cubic Pt4AlGa3Ge4 in P-43m, cubic, uniaxial [001] strain of +1%
functional: HSE06
calculated band gap Eg: 0.00 eV

hexagonal Y2CN2O2 in P6_3/mmc, hexagonal
functional: revPBE0
calculated band gap Eg: 6.10 eV

hexagonal Zr3N in P6_322, hexagonal
functional: HSE12s
calculated band gap Eg: 0.00 eV

MgRh2In in Fm-3m
functional: TM
calculated band gap Eg: 0.00 eV